Cu2WO5 (C2/m) was studied in r2SCAN, where its distance to the next valence band of its spin equals 0.03 eV.

Within r2SCAN+U, FrZnVF₆ (Imma) is found to have a distance to the next valence band of its spin of 0.01 eV.